Calculations on the reaction O-H* + O-Sb(OEt)2* → (O)2Sb(OEt)* + EtOH (later ligand exchange; following O-H* + Sb(OEt)3 → O-Sb(OEt)2* + EtOH; the grafted Sb is bonded to one O of the surface) on amorphous SiO2 with 4.1 OH per nm² (1.45 nm² cell) with HSE06-D3(BJ)//r²SCAN+rVV10 (remark: r2SCAN+rVV10 missed its lab check on barriers; one patch of a glass that a learned potential made) yield a reaction barrier of 0.74 eV, a ΔE‡_rev (adsorbed products) of 0.08 eV and an overall reaction barrier, maximum energy rise from any state to a subsequent state, including product desorption of 0.80 eV.